Calculated properties

C (space group Fd-3m), substitutional silver dopant, q = -1, S = 1, approx. C3v; PBEsol on HSE06 geometries; net spin magnetization summed over all Ag sites: 0.40 electrons; net spin magnetization summed over all C sites: 1.60 electrons